Computed values

compound & space group & functional & result \\
\hline
SrCa3Pt & Cmmm & DFT (r2SCAN) & reflectivity at 450 nm 44 %; reflectivity at 550 nm 62 %; reflectivity at 633 nm 65 %; reflectivity at 650 nm 65 % \\
monoclinic SnIr$_2$Ta$_2$Ge & Pm, monoclinic & DFT (r2SCAN) & formation energy per atom -0.65 eV/atom \\